Simulation summary

Hg2ZnTe3(010) slab (Imm2), 6.9 Å film / PBE+D3 / ionisation energy: 4.97 eV
Mg2SnBr6 (C2/m), two-dimensional crystal, 2 layers / TPSS / ionisation energy: 6.34 eV
Ba2LaNbO6(010) slab (C2/m), 9.1 Å film / GGA-PBE / ionisation energy: 4.73 eV
WS2, S_W⁰ in a sheet, 36-atom cell / optB88-vdW / ionisation energy: 5.44 eV